| Compound | System | Theory | Remark | Result |
|---|---|---|---|---|
| dissociation of adsorbed ZrHBr3 into ZrBr3* and H* on Al-terminated ZrAl3(110) (D0₂₃ structure) | - | RPBE//rev-vdW-DF2 | - | activation energy from the adsorbed reactant 0.58 eV |
| the reaction Ni(CH2CHCH2)(Cp)* → Ni(CH2CHCH2)* + (Cp)* on Al/Ni-terminated NiAl(110) precovered with 10.7 H per nm² | 0.94 nm² cell | rev-vdW-DF2 | this method missed its lab check on clean surfaces' barriers; a lower path may have been missed; DFT didn't follow the whole path | activation energy from the adsorbed reactant 0.88 eV; transition-state energy referenced to the vapour-phase reactant 0.33 eV |
| SiH2Cl2* dissociating to SiH2Cl* + Cl* on Ni/Si-terminated NiSi(111) at 1.3 iPr-amd/nm² | 1.54 nm² cell, iPr-amd: N,N'-diisopropylacetamidinate | optB88-vdW//rev-vdW-DF2 | the same calculation in rev-vdW-DF2 missed its lab check on clean surfaces' barriers | activation energy from the adsorbed reactant 0.60 eV; reverse E_a relative to isolated adsorbed products 1.72 eV; transition-state energy referenced to the vapour-phase reactant -0.08 eV |
| reaction SiCH3* → CH3* + Si* on Ni-terminated δ-Ni2Si(100) (axes b < a < c) precovered with 13.4 Si per nm² | periodic surface cell of 1.05 square nanometres | RPBE//rev-vdW-DF2 | the surface itself rearranges | activation energy from the adsorbed reactant 1.50 eV; reverse E_a relative to isolated adsorbed products 1.99 eV; TS energy shift, covered minus clean surface, gas-referenced 1.11 eV |
| CH2CH* → CH2C* + H* on the Al-terminated Ni2Al3(10-11) surface | - | optB88-vdW//rev-vdW-DF2 | the same calculation in rev-vdW-DF2 missed its lab check | activation energy from the adsorbed reactant 0.75 eV |
| the reaction Ir(C2H4)* → Ir* + C2H4* on Ir(111) precovered with 5.8 N per nm² | 1.03 nm² cell | optB88-vdW//rev-vdW-DF2 | the same calculation in rev-vdW-DF2 missed its lab check on clean surfaces' barriers; the surface itself rearranges; only an estimate, as no saddle converged | activation energy from the adsorbed reactant 1.94 eV; reverse E_a relative to isolated adsorbed products 1.39 eV |
| elementary step CH3OH* → CH3* + OH* on the Mo(321) surface precovered by acetylacetonate (1.8 per nm²) | 1.67 nm² cell, acac: acetylacetonate | RPBE//rev-vdW-DF2 | the layer has a lower arrangement that the search missed; the program warned about an electronic state | activation energy from the adsorbed reactant 0.83 eV; reverse E_a relative to isolated adsorbed products 2.87 eV |
| the reaction SiI2OH* → SiIOH* + I* on Mo/Si-terminated tetragonal MoSi2(110) | - | r²SCAN+rVV10//rev-vdW-DF2 | the same calculation in rev-vdW-DF2 missed its lab check | activation energy from the adsorbed reactant 0.09 eV |
| SiHI2* dissociation into SiI2* and H* on Si-terminated Mo3Si(110) with 4.4 preadsorbed Cl atoms per nm² | periodic surface cell of 1.35 square nanometres | rev-vdW-DF2 | this method missed its lab check on clean surfaces' barriers; the layer rearranges into a higher form than its reference, and a lower one may exist | activation energy from the adsorbed reactant 0.37 eV |
| reaction Si2Cl6* → 2 SiCl3* on Si-terminated CoSi2(111) precovered with 2.7 (EtCp) per nm² | periodic surface cell of 1.49 square nanometres | rev-vdW-DF2 | this method missed its lab check on clean surfaces' barriers; only an estimate, as no saddle converged | activation energy from the adsorbed reactant 2.67 eV; transition-state energy referenced to the vapour-phase reactant 2.24 eV |
| the reaction CH3OH* → CH3O* + H* on Ru(10-15) precovered with 1.8 (Cp) per nm² | 1.69 nm² cell | optB88-vdW//rev-vdW-DF2 | the same calculation in rev-vdW-DF2 missed its lab check on clean surfaces' barriers | activation energy from the adsorbed reactant 0.60 eV; reverse E_a relative to isolated adsorbed products 1.48 eV |
| elementary step cyclo[CH2CH2CHCHCH]* → c-C5H6* + H* on RuAl(110) (Al/Ru termination) | - | optB88-vdW//rev-vdW-DF2 | the same calculation in rev-vdW-DF2 missed its lab check | activation energy from the adsorbed reactant 0.17 eV |